* wurtzite gallium nitride (space group P63mc), Mn–Sn defect pair (Mn_Ga–Sn_Ga), net spin moment: 4 μB for charge +1, 5 μB for charge 0: DD-r2SCAN + one-dimensional multiphonon theory with HSE06 coupling (remark: other routes probably dominate; such values missed their lab check badly, and real capture can be far faster) direct MPE electron capture cross section at 300 K (initial charge +1) 1.5e-21 cm²